{"compound": "monoclinic In2BiSbSe4", "space_group": "P2/m, monoclinic", "method": "PBEsol", "VRH shear modulus G [GPa]": 23.39, "polycrystalline Young's modulus (Hill) [GPa]": 59.74, "Poisson's ratio νH in the Hill approximation": 0.277, "longitudinal sound velocity vl (polycrystalline) [km s⁻¹]": 3.340, "shear sound speed (polycrystalline) [km s⁻¹]": 1.855, "θD from elastic constants [K]": 205.6}
{"compound": "monoclinic AlIn2B2As5", "space_group": "Cm, monoclinic", "method": "PBEsol", "VRH shear modulus G [GPa]": 45.93, "polycrystalline Young's modulus (Hill) [GPa]": 115.8, "highest Γ-point phonon frequency of the simulation cell [cm⁻¹]": 600.9, "excess enthalpy over a mechanical mixture of Imm2 Al3B2As5 and Imm2 In3B2As5 [meV per atom]": -0.691, "Poisson's ratio νH in the Hill approximation": 0.260, "Vickers hardness HV from an empirical formula [GPa]": 6.936}
{"compound": "monoclinic ordered Rb2Se0.5S2.5", "space_group": "Cm, monoclinic", "method": "PET-MAD-S 1.6 (machine-learned potential)", "VRH shear modulus G [GPa]": 9.74, "polycrystalline Young's modulus (Hill) [GPa]": 24.49, "Poisson's ratio νH in the Hill approximation": 0.257, "longitudinal sound velocity vl (polycrystalline) [km s⁻¹]": 3.095, "shear sound speed (polycrystalline) [km s⁻¹]": 1.770, "θD from elastic constants [K]": 186.3}
{"compound": "RuAl2", "space_group": "I4/mmm", "method": "PBEsol", "VRH shear modulus G [GPa]": 127.1, "polycrystalline Young's modulus (Hill) [GPa]": 308.2, "c11 [GPa]": 306.3, "c12 [GPa]": 120.7, "c13 [GPa]": 118.1, "c33 [GPa]": 285.0}
{"compound": "monoclinic Li2YScSe2S2", "space_group": "P2/m, monoclinic", "method": "PET-OMat-S (machine-learned potential)", "VRH shear modulus G [GPa]": 28.11, "polycrystalline Young's modulus (Hill) [GPa]": 70.07, "highest Γ-point phonon frequency of the simulation cell [cm⁻¹]": 319.9, "excess enthalpy over a mechanical mixture of P2/m Li2YScSe4 and P2/m Li2YScS4 [meV per atom]": 2.910, "Poisson's ratio νH in the Hill approximation": 0.246, "longitudinal sound velocity vl (polycrystalline) [km s⁻¹]": 4.743}
{"compound": "rhombohedral CaSc2TiO6", "space_group": "R-3, rhombohedral", "method": "SevenNet-0 (machine-learned potential)", "VRH shear modulus G [GPa]": 53.29, "polycrystalline Young's modulus (Hill) [GPa]": 134.6, "c11 [GPa]": 253.3, "c12 [GPa]": 95.71, "c13 [GPa]": 35.73, "c33 [GPa]": 108.1}
{"compound": "tetragonal Mg3Zr", "space_group": "P4/mmm, tetragonal", "method": "PET-OMAD-S (machine-learned potential)", "VRH shear modulus G [GPa]": 31.63, "polycrystalline Young's modulus (Hill) [GPa]": 77.65, "c11 [GPa]": 80.30, "c12 [GPa]": 37.88, "c13 [GPa]": 34.77, "c33 [GPa]": 58.44}
{"compound": "orthorhombic CsLiHgTe2", "space_group": "Cmme, orthorhombic", "method": "PBEsol", "VRH shear modulus G [GPa]": 7.57, "polycrystalline Young's modulus (Hill) [GPa]": 19.50, "Poisson's ratio νH in the Hill approximation": 0.289, "longitudinal sound velocity vl (polycrystalline) [km s⁻¹]": 2.119, "shear sound speed (polycrystalline) [km s⁻¹]": 1.155, "θD from elastic constants [K]": 117.4}
{"compound": "NaAlH4", "space_group": "Cmcm", "method": "GAM", "VRH shear modulus G [GPa]": 7.04, "polycrystalline Young's modulus (Hill) [GPa]": 17.93, "Poisson's ratio νH in the Hill approximation": 0.274, "longitudinal sound velocity vl (polycrystalline) [km s⁻¹]": 4.643, "shear sound speed (polycrystalline) [km s⁻¹]": 2.589}
{"compound": "cubic Ba3SiO5", "space_group": "P-43m, cubic", "method": "rigid-ion Morse (force field)", "VRH shear modulus G [GPa]": 29.86, "polycrystalline Young's modulus (Hill) [GPa]": 76.84, "c11 [GPa]": 88.81, "c12 [GPa]": 45.56, "c44 [GPa]": 37.08, "Poisson's ratio νH in the Hill approximation": 0.286}
{"compound": "trigonal SnPt3S6Se2", "space_group": "P3m1, trigonal", "method": "MACE-MPA-0+D3(BJ) (machine-learned potential)", "VRH shear modulus G [GPa]": 22.98, "polycrystalline Young's modulus (Hill) [GPa]": 59.94, "c11 [GPa]": 159.7, "c12 [GPa]": 65.47, "c13 [GPa]": 35.45, "c33 [GPa]": 32.83}
{"compound": "tetragonal La6MnZnN2", "space_group": "I4/mmm, tetragonal", "method": "HSE03", "remark": "doubtful", "VRH shear modulus G [GPa]": 27.82, "polycrystalline Young's modulus (Hill) [GPa]": 69.55, "highest Γ-point phonon frequency of the simulation cell [cm⁻¹]": 356.5, "Poisson's ratio νH in the Hill approximation": 0.250, "longitudinal sound velocity vl (polycrystalline) [km s⁻¹]": 3.616, "shear sound speed (polycrystalline) [km s⁻¹]": 2.087}